DFT results

Within LDA, orthorhombic ordered Ba$_{1.5}$Sr$_{0.5}$Si$_3$ in Amm2 (remark: doubtful: it includes the strain energy of another functional's geometry) is found to have an energy of mixing from Sr2Si3 and Ba2Si3 in the Cmcm structure of 0.173 meV/atom.
orthorhombic BaSrSi$_3$ in Amm2 was studied in GAM (remark: doubtful: it includes the strain energy of another functional's geometry), where its energy of mixing from Sr2Si3 and Ba2Si3 in the Cmcm structure equals 14.47 meV/atom.